DFT results

Calculations on TlMo₂O₂Cl₇ (space group Pmmn) with r²SCAN+U+rVV10 yield a layer electron affinity of 4.92 eV, a layer thickness between outermost nuclei of 8.76 Å, a layer spacing in the crystal of 8.81 Å and a shortest contact between layers of 3.07 Å.